DFT results

With DFT-r2SCAN, we obtain for wurtzite-structure AlN alloyed with Sc at 16.7% cation-site occupancy, Sc atoms filling entire columns along c (stress-free, Al40Sc8N48 cell, lowest unconstrained path found for polarization reversal in 48 formula units) (remark: not checked against measurements) a ferroelectric switching barrier of 79.0 meV per formula unit.

With PBE0-D3(BJ)/SMD//B3LYP-D4, we obtain for the Si–N bond-breaking reaction between NH2O⁻ and a cluster mimicking silicon nitride (Si(OH)3-NHSiH3) under aqueous conditions (3 further explicit waters, etchant at 1 mol/L, associative path) (remark: this method missed its lab check) a G(reactant complex) − G(separated reactants) at 25 °C of -21.0 kJ mol⁻¹, a free energy of the Si–O bond-forming transition state TS1 relative to the isolated reactants at 25 °C of 23.2 kJ mol⁻¹, a G(first intermediate, adduct) − G(separated reactants) at 25 °C of -1.8 kJ mol⁻¹, a G_rel of the 2nd TS (H transfer, 25 °C, reference: reactants at infinite separation) of 37.7 kJ mol⁻¹, a Gibbs free energy of the second intermediate (adduct) relative to the separated reactants at 25 °C of 33.5 kJ mol⁻¹ and a Gibbs free energy change from the separated reactants to the product complex at 25 °C of -31.5 kJ mol⁻¹.

Calculations on Si-Si scission by HF2⁻(aq) (Si model cluster: SiH2(SiH3)-SiH3) (3 further explicit waters, etchant at 1 mol/L, associative path) with DLPNO-CCSD(T)/CBS//B3LYP-D4 plus ωB97M-V/SMD solvation (remark: this method missed its lab check; rough, as its top isn't a saddle) yield a Gibbs free energy barrier at 25 °C (largest rise from the reactants or any preceding minimum) of 118.5 kJ mol⁻¹ and a log10(k_Eyring/s⁻¹) per bond at 25 °C with 1 mol/L etchant of -8.0.

With r²SCAN-D4//ωB97X-D3(BJ), we obtain for the product complex that precedes separation into WF5 and SiF(NH2)3 in the vapor-phase WF6 + Si(NH2)3 reaction (doublet; second reactant: a molecular model of a K centre, which is a threefold Si with an unpaired electron; surface modeled: silicon nitride) (remark: not checked against measurements; strong spin-orbit coupling is left out) a ΔH(298 K) relative to separated reactants of -283.0 kJ mol⁻¹.

Calculations on Si substituting for Co at the coincidence interface of Si-terminated CoSi2(111) with Ti(0001) (substituting for Co 1.6 Å from the interface plane, one antisite atom per 0.86 nm², matched at 7:12 surface cells, rotated by 10.9°, Ti strained by -2.2% and -2.2%) with DFT-r2SCAN (remark: not checked against measurements; an idealized interface, with no sites tried inside the Ti; the partner has distorted; the host has moments that may be an artifact; the interface was relaxed in a higher electronic state) yield a solute segregation energy, referenced to a substitutional site in bulk CoSi2 (negative values favour segregation) of -0.12 eV.

With ωB97M-V without VV10//ωB97X-D3(BJ), we obtain for gaseous GaMe2(NCO) (name: (isocyanato)dimethylgallium) an electric dipole moment of 3.95 D.

Calculations on a supported Pt_4 cluster on bare α-Al2O3(0001) (lowest form found, unreacted with the surface) with rev-vdW-DF2 (remark: the same calculation in r2SCAN+rVV10 missed its lab check; the flat form isn't level) yield a per-atom dissociation energy of the supported cluster into isolated adatoms of 1.63 eV, a ΔE for detaching one adatom to infinite separation on the surface of 2.52 eV, an E/atom above the bulk metal of 1.84 eV and a fragmentation energy into adsorbed clusters of 2 and 2 atoms of 2.91 eV.

With RPBE + dilute-defect thermodynamics, we obtain for a Mo vacancy defect in pentamolybdenum trisilicide (space group I4/mcm, #140) (the 4b Mo site) (remark: not checked against measurements) a low-T effective defect formation energy, E_f^eff, for the on-stoichiometry crystal of 1.02 eV.

With harmonic transition-state theory on RPBE//rev-vdW-DF2, we obtain for the reaction SiF* → F* + Si* on Ni-terminated δ-Ni2Si(100) (axes b < a < c) (remark: the surface itself rearranges) a log10 k_b (s⁻¹ per site, unit coverages) at 300 °C of 6.0.

Calculations on the reaction C3H9Si* + H2O → C3H10OSi + H* at a full inhibitor layer of (dimethylamino)trimethylsilane (bound by SiMe3(NMe2) + H* → SiC3H9* + C2H7N; 3.0 per nm²) on hydroxylated monoclinic ZrO2(-111), with 4.5 bridging OH per nm² (1.33 nm² cell) with rev-vdW-DF2//r²SCAN+rVV10 (remark: r2SCAN+rVV10 missed its lab check on layers' densities and losses; a lower path may exist) yield a transition-state energy relative to the adsorbed state of 1.12 eV and an energy of the transition state with respect to the separated reactants of 0.43 eV.

Calculations on the gas-phase dipolar dissociation e⁻ + RuCl(CO) → RuCl⁻ + CO⁺ + e⁻ with CCSD(T)//ωB97X-D3(BJ) (remark: not checked against measurements; a ground state's spin is unsure) yield a thermodynamic threshold (T = 0 K) of 14.35 eV.

Calculations on P on Si's site in CoSi (space group P213) with DFT-PBEsol (remark: not checked against measurements) yield a formation energy above that of the most favorable P site, at the Co-rich extreme where the formation energy of a native defect falls to zero of 0.00 eV, a formation energy above that of the most favorable P site, at the Si-rich extreme where the formation energy of a native defect falls to zero of 0.00 eV and a ΔE_f relative to the most stable P site (midpoint chemical potentials) of 0.00 eV.